Task: estimate the HSE06 hybrid DFT result for BiBO3 [P21/c] (remark: without LO-TO splitting).
Answer: top optical phonon 1333 cm⁻¹